r2SCAN+rVV10 predicts that AgAc₃SiSe₇ (space group No. 173) has a lowest hole effective mass in any crystal direction of 1.57 m0, a largest principal effective mass of holes of 3.75 m0, an abs(E_v↑ − E_v↓) of 0.00 eV and an energy separation to the next band at the valence band maximum of 0.15 eV.